DFT results

MoOCl2 adsorbed on Mo/Si-terminated tetragonal MoSi2(110); rev-vdW-DF2; d(Mo–O) in the adsorbate 2.05 Å